First-principles data

r2SCAN+rVV10 gives Re_1/α-Al2O3(0001) (adatom on the bare support) a closest O separation at the diffusion saddle point (lowest-barrier hop) of 2.38 Å, a zTS − z_top(clean) for the lowest-barrier hop of 1.97 Å, a Bader partial charge at the lowest-barrier hop's transition state of 0.03 e and an adatom spin moment magnitude (Hirshfeld) at the lowest-barrier hopping saddle point of 4.77 μ_B.